First-principles data

Crystal	Symmetry	System	Functional	Remark	Result
zinc-blende BP	F-43m	As on P's site, with the pure elements as reservoirs	r2SCAN with HSE06 band edges	not checked against measurements	formation energy with Fermi level in mid gap 0.87 eV; most stable charge with Fermi level in mid gap 0.00 e
silicon-I	-	interstitial Li atom complexed with the vacancy (Li_i–V_Si), net spin moment: 2 μB for charge +1, 3 μB for charge 0	hybrid DFT (HSE06)	the spin is unsure; such energies were too low in their lab check	vertical emission energy if radiative (electron capture at charge +1) 0.78 eV; vertical photoionization energy (hole release from charge +1) 0.36 eV
non-crystalline Si3N4	-	one Ar atom, TS geometry, diffusion bottleneck of a single cell, ring with 6 Si and 6 N, center 1.08 Å from the nearest atom of the guest-free host, shortest contact d(Ar–Si) = 2.13 Å	r2SCAN+rVV10	a learned potential made the glass; bonds of the glass change	harmonic wavenumber of the guest with the glass held still (highest mode) 420 cm-1; harmonic wavenumber of the guest with the glass held still (2nd highest mode) 250 cm-1
surface reaction Al(CH3)Br_ads → AlBr_ads + CH3_ads over W(110)	-	-	RPBE//rev-vdW-DF2	this method puts whole depositions too far uphill; a bond is so stretched that an adsorbate may be little more than its pieces	reaction energy (each species adsorbed separately) -0.10 eV
gaseous Sn(OH)(dmap)	-	name: (1-dimethylamino-2-propoxo)(hydroxo)tin	ωB97X-D3(BJ)	-	Hirshfeld charge on the Sn atom 0.35 e; Hirshfeld charge on the hydroxo ligand -0.28 e; Hirshfeld charge on the 1-dimethylamino-2-propoxo ligand -0.06 e
GaF3(01-12) with one added GaF3 unit	-	reaction Ga(acac)2* + F* → GaF(acac)2(g) at the added Ga atom (originally bonded to 6 F), 2.01 nm² cell	RPBE//r2SCAN+rVV10	not checked against measurements; a state may be metastable	desorption energy of the etch product 0.67 eV
a-InGaZnO (In:Ga:Zn = 2:1:2)	-	Zn atom (neighbours O at 1.95, 1.98, 2.04 and 2.09 Å; nearest metal Zn at 2.92 Å; 3.44 Å from the defect) at an O vacancy holding one H (charge 0; as H on metal; the missing O was bonded to 1 In, 1 Ga and 1 Zn; nearest metals Ga at 1.8 Å, Zn at 1.9 Å, In at 2.7 Å, Zn at 3.0 Å and Zn at 3.3 Å)	HSE06 on r2SCAN geometries	a learned potential made the glass; it may ionize in a larger cell; this form is never the stable one in HSE06	net s spin on the atom (in its PAW sphere) 0.006 electrons; net p spin on the atom (in its PAW sphere) 0.003 electrons; net d spin on the atom (in its PAW sphere) 0.002 electrons
amorphous InGaZnO4 cooled from the melt at 270 K/ps	-	Ga atom (with a share of the trapped electrons; neighbours O at 1.86, 1.93 and 1.97 Å; nearest metal In at 2.60 Å; 2.41 Å from the defect) at an O vacancy holding one H (charge -1; as H on metal; the missing O was bonded to 1 In, 1 Ga and 2 Zn; nearest metals Ga at 1.9 Å, Zn at 2.1 Å, In at 2.3 Å, Ga at 2.4 Å and Zn at 2.5 Å)	HSE06 ΔSCF on r2SCAN geometries	not checked against measurements; a learned potential made the glass; metals trap two of the electrons, and in HSE06 such forms are almost never as stable as charge +1; without the cell's charged background, about 0.2 eV higher per unit of positive charge	core-level Ga 2p binding-energy shift (relative to its element's mean in the defect-free film) -0.82 eV
non-crystalline In-Zn oxide of metal composition In:Zn = 1:3	-	O atom (bonded to 1 In and 3 Zn; 2.51 Å from the defect) at an O vacancy holding one H (charge -1; as H on metal; the missing O was bonded to 1 In and 3 Zn; nearest metals In at 1.4 Å, Zn at 1.8 Å, Zn at 2.1 Å, Zn at 2.7 Å and Zn at 3.3 Å)	DFT (r2SCAN)	not checked against measurements; a learned potential made the glass; it may ionize in a larger cell; metals trap two of the electrons, and in HSE06 such forms are almost never as stable as charge +1; without the cell's charged background, about 0.2 eV higher per unit of positive charge; with the core hole its sign may differ	initial-state O 1s binding-energy shift (relative to its element's mean in the defect-free film) -0.18 eV; initial-state O 1s binding-energy shift (relative to the same atom without the defect) -0.48 eV
alpha-quartz silica	-	interstitial Ir atom (Ir_i), spin state with total moment 0 μB for defect charge -1 and 1 μB for defect charge -2, metastable form of the defect at charge -2	DFT (r2SCAN)	one vibration describes it poorly; one charge would lose its carrier to a band; such values missed their lab check	Huang Rhys factor (charge -1, from the geometry of charge -2) 61; effective phonon energy (charge -1, along the -1/-2 configuration coordinate) 22 meV; effective phonon energy (charge -2, along the -1/-2 configuration coordinate) 23 meV; emission width at 0 K (hole capture at charge -2) 0.51 eV
cyclo[CH2CH2CH2CHCH] adsorbate on the Si-terminated (10-12) surface of TaSi2	-	-	rev-vdW-DF2	this method missed its lab check	adsorption energy (negative if bound) -1.04 eV; formation energy (against CH4(g) and H2(g)) 3.77 eV
SiMe3(OH) adsorbed on bare anatase TiO2(101)	-	undissociated, 0.86 molecules/nm²	RPBE-D3//r2SCAN+rVV10	not checked against measurements	adsorption energy (negative if bound) -1.20 eV
gas-phase reaction SiH2(AsH3) → SiH2 + AsH3	-	-	a collision-limit estimate on CCSD(T)//PBE0-D3(BJ)	not checked against measurements; a species has a lower, rearranged form	log10 of an upper bound on the high-pressure rate constant in s⁻¹ (200 °C) 8.8; log10 of an upper bound on the high-pressure rate constant in s⁻¹ (300 °C) 10.2; log10 of an upper bound on the high-pressure rate constant in s⁻¹ (400 °C) 11.1
SiO2 on Si0.75Ge0.25(110) strained to Si	-	Si atom (bonded to 3 Si at 2.34 to 2.36 Å and 1 Ge at 2.39 Å; 8.7 Å into the Si0.75Ge0.25 from the interface) in a stack	HSE06 ΔSCF	atoms' shifts narrowly missed their lab check; one small model of the interface; the frozen core made Si's shifts 12% too large in test molecules	core-level Si 2p binding-energy shift (relative to the mean line inside the Si0.75Ge0.25) 0.01 eV
gaseous bis(acetylacetonato)platinum (Pt(acac)2)	-	C atom (bonded to 3 H and C; one of 4 alike), isolated, in vacuum	PBEsol ΔSCF on r2SCAN+rVV10 geometries	its lab check passed, but lacked some of these elements	core-level C 1s binding energy (from the vacuum level, calibrated to one measured line) 290.60 eV; core-level C 1s binding-energy shift (relative to C bonded to 4 H in gaseous CH4) -0.24 eV
an adatom of O on free-standing monolayer 1T-SnSe2	-	-	rev-vdW-DF2	the same atoms are lower as another defect; not checked against measurements	formation energy when neutral (from O2 gas) -0.86 eV
magnesium at the coincidence-lattice interface of copper (111) with the nitrogen-terminated (0001) face of WC-type TaN	-	interfacial solute density of one atom per 0.66 nm², 4:3 surface cells in coincidence at 30°, TaN side strained by -0.6% and -0.6%	DFT (r2SCAN)	not checked against measurements; an idealized interface, with no sites tried inside the TaN	segregation energy from a substitutional site in bulk Cu (negative if bound) (most stable site) -1.16 eV
one manganese atom on an unsupported 1T-SnS2 monolayer with two sulfur vacancies, one on each side, at the closest possible distance	-	-	r2SCAN+rVV10	this method missed its lab check; a lower state that displaces an atom of the sheet isn't counted	binding energy (at its deepest site, against the free atom, positive if bound) 3.79 eV; energy relative to bulk Mn (at its deepest site) -0.34 eV; energy relative to an adatom on the pristine sheet (at its deepest site) -0.51 eV
a-InGaZnO (In:Ga:Zn = 2:3:1)	-	O atom (bonded to 2 In, 1 Ga and 1 Zn at 1.96 to 2.31 Å), defect-free quenched configuration #2	r2SCAN with semicore states	such values missed their lab check; a learned potential made the glass	quadrupole coupling C_Q of ¹⁷O 2.92 MHz
the aqueous conversion of [SbCl3(H2O)] (seesaw, singlet) to [SbCl3(H2O)2] (square pyramidal, singlet)	-	balanced by liquid water	ωB97M-V/SMD//B3LYP-D4 with 12 explicit outer waters and a learned potential's vibrations	not checked against measurements; unsure by about 10 kJ/mol	standard Gibbs energy change at 25 °C 11.0 kJ/mol
HF adsorbed on Al-terminated θ-CuAl2(001) precovered with 10.9 F per nm²	-	1.46 nm² cell	rev-vdW-DF2	this method missed its lab check on clean surfaces; the surface itself rearranges; the layer rearranges into a lower form than its reference; the layer has a lower arrangement that the search missed; the search may have missed a lower arrangement of the layer; may include a further rebuilding of the surface	adsorption energy (negative if bound) -0.89 eV
clean (100) surface of TiN	-	Mo(C6H6)2 adsorbed on a full inhibitor layer of butanethiol (bound by BuSH → C4H9S* + ½ H2; 5.6 per nm²), less one molecule per cell,, A = 1.78 nm² per cell	transition-state theory on optB88-vdW//r2SCAN+rVV10	not checked against measurements; a structure isn't fully relaxed; the reference layer relaxed to a lower form; with estimated vibrations	Arrhenius activation energy of molecular desorption (250 °C) 0.67 eV; log10 of the rate constant of molecular desorption in s⁻¹ (150 °C) 8.5; log10 of the rate constant of molecular desorption in s⁻¹ (250 °C) 10.0; log10 of the rate constant of molecular desorption in s⁻¹ (350 °C) 11.0
Li/Si co-substituted wurtzite GaN with cation-site fractions of 4.17% Li and 8.33% Si	-	relaxed lattice parameters and positions (zero stress), one Ga42Si4Li2N48 SQS, no configurational averaging	DFT (r2SCAN)	the same calculation in HSE06 missed its lab check	calculated band gap (counting any defect levels) 1.9 eV
gas-phase dissociative ionization e⁻ + Hf(NMe2)2(OH)2 → Hf(NMe2)2(OH) + OH⁺ + 2 e⁻	-	-	PBE0-D3(BJ)//ωB97X-D3(BJ)	not checked against measurements	thermochemical threshold energy at 0 K 18.48 eV